Computed values

r2SCAN gives the (011) surface of GdCo2Ni2B in Cmmm a WF of 4.11 eV.

r2SCAN gives 2H-CuAlO2 in P63/mmc (remark: no self-trapped carrier was found) a hole self-trapping energy of 0.00 eV.

r²SCAN+rVV10 predicts that tetragonal Cd₂Hg₂MgTe₅(100) surface in I4̄m2, no. 119 has an E_surf of 0.35 J/m2.

r²SCANh gives tetragonal In₈Cu₇PbS₁₆ in I4̄, no. 82 a mass density of 4.84 g/cm³ and an energy above the convex hull of competing phases of 73 meV atom⁻¹.

r2SCAN gives orthorhombic MnTmGe in Pnma, no. 62 (remark: 4f moments left out) a site magnetic moment (max.) of 3.81 Bohr magnetons, a saturation magnetization of 0.00 T, a magnitude of the spin polarisation P at the Fermi energy of 0.00 % and an energy of the lowest non-ferromagnetic order relative to the ferromagnetic state of -75 meV per magnetic atom.

HSE06 predicts that monoclinic Mo₂ZrO₈ in C2/c, no. 15 has a HSE06 Fermi surface complexity factor for electrons of 1, an effective mass m* of electrons along the axis of smallest mass from the HSE06 hybrid functional of 1.08 m₀, an effective mass m* of electrons along the axis of largest mass from the HSE06 hybrid functional of 2.24 m₀, a HSE06 minimum direct CB1–CB2 splitting near the CBM of 0.27 eV, an assured HSE06 conduction-band complexity factor of 1 and an assured DOS mass md* for electrons from HSE06 of 1.66 m₀.

r²SCAN, against HSE06's band edges predicts that interstitial Si in GaAl3O6 in R-3 has an EC − ED of 1.87 eV and a deepest defect level measured from the nearest band edge of 2.05 eV.

r2SCAN predicts that monoclinic Zn₁₆Hg₈Mg₈SeS₃₁(100) surface in Cm, no. 8 has an E_surf of 0.48 J/m2.

r²SCAN+rVV10 gives famatinite Cu₃SbS₄ a bulk modulus B of 81 GPa.

r²SCAN+rVV10 gives a neutral vacancy on the tellurium sublattice in trigonal Ge₃TeSe₂ in P3m1, no. 156 (Te-rich chemical potentials) a formation energy of 1.87 eV.

r²SCAN+rVV10 gives hexagonal GaInSe₃ in P6₁, no. 169 an E_f of -0.69 eV per atom.

RPA, on RPBE's structures predicts that orthorhombic BiPd₃(100) surface in Pmma, no. 51 has a RPA adsorption energy of H of -0.52 eV, a CO adsorption energy (RPA) of -1.23 eV and a RPA adsorption energy of H relative to that of CO of 0.72 eV.